cyclo[C(C(CH)(CH2))CCHC(CH3)CHCH]_ad → cyclo[C(C(CH)(CH2))CCHC(CH2)CHCH]_ad + H_ad on the (10-15) surface of Ru was studied in optB88-vdW//rev-vdW-DF2 (remark: the same calculation in rev-vdW-DF2 missed its lab check), where its forward activation barrier from the adsorbed reactant equals 0.72 eV. the dissociation of adsorbed Mo(CH2CHCHCH2)3 into adsorbed Mo(CH2CHCHCH2)2(CH2CHCHCH) and H on Mo(110) was studied in RPBE//rev-vdW-DF2 (remark: the barrier may be far too high, as the path may not begin at the reactant's lowest pose), where its forward activation barrier from the adsorbed reactant equals 3.29 eV and its transition-state energy relative to the gas-phase reactant equals 0.34 eV. Within rev-vdW-DF2, the reaction Hhfac* → hfac* + H* on Rh(111) (Hhfac: hexafluoroacetylacetone (enol), hfac: hexafluoroacetylacetonate) (remark: this method missed its lab check) is found to have a forward activation barrier from the adsorbed reactant of 0.86 eV and a transition-state energy relative to the gas-phase reactant of -1.04 eV.